HgPtCl6 in C2/m, two-dimensional crystal, layer count 3
functional: HSE06+D3
average nearest-neighbor distance ⟨d_NN⟩: 2.349 Å
vertical distance between the top and bottom atoms: 13.93 Å
mean layer spacing: 5.339 Å

CdSnSb2, (110) slab, around 14 angstroms thick, outermost antimony swapped out for arsenic
functional: PBEsol
average nearest-neighbor distance ⟨d_NN⟩: 2.735 Å
vertical distance between the top and bottom atoms: 12.00 Å
minimum distance d_min from a substitution site to any atom in the rest of the slab: 2.553 Å

Ti3Rh4Au(10-10) surface in R-3m, 3.8 Å thick
functional: r2SCAN
average nearest-neighbor distance ⟨d_NN⟩: 2.426 Å
distance between the top and bottom atomic planes of the slab: 2.897 Å
shortest interatomic distance: 2.119 Å

NiMoO4(110) surface in Cmcm, 9.4 Å thick
functional: HSE06
average nearest-neighbor distance ⟨d_NN⟩: 1.789 Å
distance between the top and bottom atomic planes of the slab: 7.848 Å
shortest interatomic distance: 1.713 Å

V3W5(110) surface in P4/mmm, 10.9 Å thick
functional: r2SCAN
average nearest-neighbor distance ⟨d_NN⟩: 2.628 Å
distance between the top and bottom atomic planes of the slab: 8.726 Å
shortest interatomic distance: 2.594 Å

Ca4Ga2Al(10-11) surface in R-3m, 8.7 Å thick
functional: r2SCAN
average nearest-neighbor distance ⟨d_NN⟩: 3.034 Å
distance between the top and bottom atomic planes of the slab: 7.811 Å
shortest interatomic distance: 2.958 Å

Cu2SiSe3(100) surface in Cmc21, 17.2 Å thick
functional: HSE06
average nearest-neighbor distance ⟨d_NN⟩: 2.307 Å
distance between the top and bottom atomic planes of the slab: 15.55 Å
shortest interatomic distance: 2.226 Å

PtNi2Cu3(010) surface in Cm, 6.5 Å thick
functional: PBEsol
average nearest-neighbor distance ⟨d_NN⟩: 2.426 Å
distance between the top and bottom atomic planes of the slab: 5.151 Å
shortest interatomic distance: 2.375 Å